DFT results

crystal	symmetry	theory	energy of mixing from CaSc2O4 and CaIn2O4 in the Cmcm structure [meV/atom]
monoclinic Ca$_2$ScIn$_3$O$_8$	#8	HSE06	8.179